Computed values

PuRuB4 (Cmmm) by r²SCAN => ΔH_f -0.6 eV atom⁻¹
MnFe3Ga2 (C2/c) by r²SCAN => ΔH_f -0.1 eV atom⁻¹
Fe8Co3 (C2/m) by r²SCAN => ΔH_f -0.1 eV atom⁻¹
cesium tetrachloromanganate(II) (I4/mmm) by r2SCAN+U+rVV10 => ΔH_f -2.1 eV atom⁻¹ [experiment: Cs2MnCl4 (phase not stated): formation enthalpy -333.8 kcal/mol (298 K, solution calorimetry)]
Sm2Al3Ge4 (Cmce) by r²SCAN => ΔH_f -0.5 eV atom⁻¹
Li2Sn2S3 (C2/m) by r2SCAN+rVV10 => ΔH_f -0.9 eV atom⁻¹
Mg2CdZnS4 (I-42m) by r2SCAN+rVV10 => ΔH_f -1.3 eV atom⁻¹
orthorhombic CaMoO3 by r2SCAN+U+rVV10 => ΔH_f -2.6 eV atom⁻¹ [experiment: formation enthalpy -296 kcal/mol, or -2.57 eV/atom (298 K)]
lutetium oxysulfide (P-3m1) by r²SCAN => ΔH_f -3.4 eV atom⁻¹
Ga2SnBi2 (I4/mmm) by r2SCAN+rVV10 => ΔH_f 0.2 eV atom⁻¹
V6Mo5Ir (Immm) by r²SCAN => ΔH_f -0.3 eV atom⁻¹
Ca5Si7 (Cmcm) by vdW-DF-cx => ΔH_f -0.5 eV atom⁻¹
CaTeO4 (Pbcn) by r²SCAN => ΔH_f -2.0 eV atom⁻¹
Bi3In5S12 (P-1) by HSE06 => ΔH_f -0.5 eV atom⁻¹
HgCd4Te5 (R3m) by HSE06 => ΔH_f -0.5 eV atom⁻¹
Ni3WO6 (R-3) by r2SCAN+U => ΔH_f -1.5 eV atom⁻¹
Pr5Os2Ag (I4/mcm) by r²SCAN => ΔH_f -0.1 eV atom⁻¹
monoclinic dinitrogen tetroxide (P21/c) by rev-vdW-DF2 => ΔH_f -0.3 eV atom⁻¹
MgMnSe2 (R-3m) by r²SCAN => ΔH_f -1.2 eV atom⁻¹
Pd5Se8 (F-43m) by r2SCAN+rVV10 => ΔH_f -0.3 eV atom⁻¹
LiFe6Ge4 (R-3m) by r²SCAN => ΔH_f -0.1 eV atom⁻¹
Ca4Rh3 (I-43d) by r²SCAN => ΔH_f -0.1 eV atom⁻¹
In3VO6 (Ibca) by r2SCAN+U => ΔH_f -2.1 eV atom⁻¹
BaSiP2 (I-42d) by r²SCAN => ΔH_f -0.8 eV atom⁻¹
kyawthuite (bismuth antimonate) (C2/c) by r²SCAN => ΔH_f -1.5 eV atom⁻¹
Ti6Zn5In (P4/mmm) by r²SCAN => ΔH_f -0.2 eV atom⁻¹
Rb3BS3 (P21/c) by r²SCAN => ΔH_f -1.2 eV atom⁻¹
NdIr2B2 (Fddd) by r²SCAN => ΔH_f -0.8 eV atom⁻¹
cubic Rb2GeF6 (Fm-3m) by HSE06 => ΔH_f -2.9 eV atom⁻¹
SrAu2S2 (I41/amd) by r²SCAN => ΔH_f -1.1 eV atom⁻¹
γ2-Mn5Al8 (R3m) by r²SCAN => ΔH_f -0.2 eV atom⁻¹ [experiment: formation enthalpy -40.8 kcal/mol (298 K)]
Pb3CdSe4 (Pm-3m) by vdW-DF3-opt2 => ΔH_f -0.5 eV atom⁻¹